{"formula": "chalcopyrite beryllium silicon nitride", "sg": "I4̄2d, #122", "xc": "r2SCAN", "mean electron mass [electron masses]": 0.36}
{"formula": "InGeAsO6", "sg": "P42nm", "xc": "r2SCAN+rVV10", "mean electron mass [electron masses]": 0.23}
{"formula": "rhombohedral Be6 H12 Hg1", "sg": "R3̄, #148", "xc": "r2SCAN+rVV10", "mean electron mass [electron masses]": 0.61}
{"formula": "tetragonal ordered In₀.₇₅Ga₀.₂₅N", "sg": "I4̄2m, #121", "xc": "r2SCAN, without spin-orbit coupling, over all directions", "mean electron mass [electron masses]": 0.06}
{"formula": "LiZnSnSbO6", "sg": "R3", "xc": "r2SCAN+rVV10", "mean electron mass [electron masses]": 0.31}
{"formula": "monoclinic F1 Ga1 O4 S1", "sg": "C2/c, #15", "xc": "r2SCAN+rVV10", "mean electron mass [electron masses]": 0.61}
{"formula": "monoclinic As2 Ba2 S6 Zn1", "sg": "P2₁, #4", "xc": "r2SCAN, over all directions", "mean electron mass [electron masses]": 0.56}
{"formula": "monoclinic Ba1 Cl1 F1 Ga2 Ge2 Mg3 O10", "sg": "P2₁, #4", "case": "carriers: electrons", "xc": "HSE06 with spin-orbit coupling where it matters, over all directions", "mean electron mass [electron masses]": 0.40}
{"formula": "delafossite copper scandium oxide", "sg": "R3̄m, #166", "xc": "HSE06 with spin-orbit coupling where it matters, over all directions", "mean electron mass [electron masses]": 0.70}
{"formula": "monoclinic F1 Ga1 H2 O2", "sg": "P2₁/c, #14", "xc": "r2SCAN", "mean electron mass [electron masses]": 0.44}
{"formula": "orthorhombic B2 Ba1 Se6", "sg": "Cmce, #64", "xc": "r2SCAN+rVV10", "mean electron mass [electron masses]": 1.17}
{"formula": "KYS2", "sg": "R-3m", "xc": "r2SCAN+rVV10, without spin-orbit coupling, over all directions", "mean electron mass [electron masses]": 0.57}
{"formula": "trigonal Na1 O6 Rb3 Te2", "sg": "P3̄, #147", "xc": "r2SCAN+rVV10", "mean electron mass [electron masses]": 1.38}
{"formula": "trigonal Ba1 Ca2 O3", "sg": "P3̄m1, #164", "xc": "r2SCAN, without spin-orbit coupling, over all directions", "mean electron mass [electron masses]": 0.61}
{"formula": "CaSnF6", "sg": "R-3", "xc": "r2SCAN+rVV10, without spin-orbit coupling, over all directions", "mean electron mass [electron masses]": 0.72}
{"formula": "monoclinic Ga1 Mg1 N3 Si1", "sg": "P2₁, #4", "xc": "r2SCAN", "mean electron mass [electron masses]": 0.31}
{"formula": "trigonal potassium tellurite (K₂TeO₃)", "sg": "P3̄, #147", "xc": "r2SCAN+rVV10", "mean electron mass [electron masses]": 1.24}
{"formula": "orthorhombic Al3 As4 Ga1 Ge4 O24", "sg": "Cmm2, #35", "xc": "r2SCAN+rVV10", "mean electron mass [electron masses]": 0.35}
{"formula": "trigonal Au1 Cs3 I2", "sg": "P3̄m1, #164", "xc": "r2SCAN+rVV10", "mean electron mass [electron masses]": 0.53}
{"formula": "monoclinic Be2 S3 Zn1", "sg": "Cc, #9", "xc": "r2SCAN, without spin-orbit coupling, over all directions", "mean electron mass [electron masses]": 0.40}
{"formula": "In17PaMo2TcO36", "sg": "P1", "case": "carriers: electrons", "xc": "HSE06 with spin-orbit coupling where it matters, over all directions", "remark": "without spin-orbit coupling", "mean electron mass [electron masses]": 7.91}
{"formula": "monoclinic Ge1 H8 O16 Si3 Sr4", "sg": "P2, #3", "case": "carriers: electrons", "xc": "HSE06 with spin-orbit coupling where it matters, over all directions", "mean electron mass [electron masses]": 0.48}
{"formula": "monoclinic InGaO3", "sg": "C2/m", "xc": "HSE06 with spin-orbit coupling where it matters, over all directions", "mean electron mass [electron masses]": 0.26}
{"formula": "orthorhombic Be1 Ge1 N4 Si1 Zn1", "sg": "Pmc2₁, #26", "xc": "HSE06 with spin-orbit coupling where it matters", "mean electron mass [electron masses]": 0.35}
{"formula": "hexagonal Be10 S13 Zn3", "sg": "P6₃, #173", "xc": "r2SCAN, without spin-orbit coupling, over all directions", "mean electron mass [electron masses]": 0.76}
{"formula": "GaVO4", "sg": "I-4", "xc": "HSE06 with spin-orbit coupling where it matters, over all directions", "mean electron mass [electron masses]": 1.99}
{"formula": "tetragonal ordered Mg₀.₈Cd₀.₂O", "sg": "I4/m, #87", "xc": "HSE06 with spin-orbit coupling where it matters, over all directions", "mean electron mass [electron masses]": 0.34}
{"formula": "IrSiS", "sg": "P21/c", "xc": "r2SCAN, without spin-orbit coupling, over all directions", "mean electron mass [electron masses]": 0.98}
{"formula": "orthorhombic Cd1 S1 Se1 Zn1", "sg": "P222₁, #17", "xc": "r2SCAN, without spin-orbit coupling, over all directions", "mean electron mass [electron masses]": 0.15}
{"formula": "LiGaO2", "sg": "I41/amd", "xc": "r2SCAN, without spin-orbit coupling, over all directions", "mean electron mass [electron masses]": 0.37}
{"formula": "triclinic In4 O12 Sn3", "sg": "P1̄, #2", "xc": "r2SCAN", "mean electron mass [electron masses]": 0.21}
{"formula": "tetragonal Dy1 Na1 O2", "sg": "I4₁/amd, #141", "xc": "r2SCAN+rVV10", "mean electron mass [electron masses]": 0.57}